| Formula | Theory | Ideal work of separation (W_sep) [J/m²] | Shortest nearest-neighbor distance across the interface [angstrom] | Interface dipole (ID) [eV] |
|---|---|---|---|---|
| hexagonal GaN (0001)A/rhombohedral CdCl2 (0001) interface | r2SCAN+rVV10 | 0.92 | 2.22 | -1.03 |